SrCaBr4 (P2/m)
functional: HLE17
computed electronic band gap: 5.34 eV

spinel CuGa2O4 (Fd-3m)
functional: r2SCAN+D3(BJ)
electronic density of states near the Fermi level (within about 0.4 eV): 0.421 states/eV per atom
spin polarization around the Fermi energy: -97.37 %
largest on-site spin moment: 0.661 μ_B

Sr2PtAl2Ga (P-6m2)
functional: MACE-MPA-0 (machine-learned potential)
volume per atom: 26.2 A^3/atom

BaMgPH (P63mc)
functional: r2SCAN
hole effective mass (harmonic mean over directions): 0.674 m_0

NaBiHf2O6 (Imm2), -1% [001] uniaxial strain
functional: MACE-MPA-0 (machine-learned potential)
volume per atom: 13.4 A^3/atom

CuAg (P-6m2)
functional: LDA
electronic density of states near the Fermi level (within about 0.2 eV): 0.298 states/eV per atom
mean Fermi velocity ⟨vF⟩: 11.24 10⁵ m/s
Hill shear modulus: 44.68 GPa
Young's modulus E in the Hill approximation: 122.2 GPa
elastic stiffness coefficient c11: 212.8 GPa
elastic stiffness coefficient c12: 137.2 GPa

BaNb2O6 (C2/m)
functional: PBEsol
remark: doubtful
hole effective mass (harmonic mean over directions): 1.330 m_0

Na2ThP2 (P-3m1), +4.5% uniaxial strain along [0001]
functional: r2SCAN+SOC
elastic strain energy: 7.386 meV atom⁻¹
applied uniaxial stress (σ > 0 for tension): 1.978 GPa

Ga2Al2N3As (Cmm2)
functional: r2SCAN
remark: without LO-TO splitting
highest phonon wavenumber at q = 0 (without LO–TO splitting): 589 cm⁻¹

MgY3N (Pm-3m)
functional: PBEsol
formation enthalpy: -0.79 eV per atom

Al3W2Mo (P2/m)
functional: EAM (force field)
remark: without LO-TO splitting
highest phonon wavenumber at q = 0 (without LO–TO splitting): 292 cm⁻¹

ordered CaSn0.5Ge0.5Se2 (P2/m)
functional: r2SCAN
lowest zone-center optical phonon frequency (negative if imaginary): -56.60 cm⁻¹

IrSbP (P21/c), +3% biaxial strain in the (001) plane
functional: r2SCAN
lowest zone-center optical phonon frequency (negative if imaginary): 98.09 cm⁻¹

Mo2ReS5Te (Cm)
functional: HSE06+D3(BJ)
formation enthalpy: -0.75 eV per atom

ordered GaSe0.5S0.5 (R3m)
functional: r2SCAN+rVV10
computed electronic band gap: 1.59 eV

YCuTe2O8 (P-1)
functional: MACE-MPA-0 (machine-learned potential)
remark: doubtful: it relaxed to a cell whose proportions differ from the given one's by over 8%; without LO-TO splitting
highest phonon wavenumber at q = 0 (without LO–TO splitting): 738 cm⁻¹